| Crystal | Symmetry | System | Method | Remark | Result |
|---|---|---|---|---|---|
| NaZnAsO4 | I-4 | - | HSE06 | - | formation energy -1.64 eV per atom |
| ordered InP<sub>0.5</sub>Sb<sub>0.5</sub> | R3m | - | vdW-DF3-opt2 | doubtful: it includes the strain energy of another functional's geometry | formation energy -0.08 eV per atom |
| Li<sub>5</sub>Br<sub>4</sub>F | R-3m | - | HSE06 | - | volume 17.9 Å³ per atom |
| BiYO<sub>2</sub>I<sub>2</sub> | P4mm | +3% biaxial strain in the (001) plane, other dimensions held | r2SCAN+D3(BJ) | - | lowest optical phonon at the zone centre (negative if imaginary) 18.09 cm⁻¹ |